When tetragonal Mn-Rh-Al compound MnRh₂Al₃ [#123] is calculated with SOGGA, the average DOS within approximately ±0.2 eV of the Fermi level is 0.473 states/eV per atom, the spin polarization ratio near the Fermi energy is -62.46 % and the largest on-site spin moment is 1.731 μB.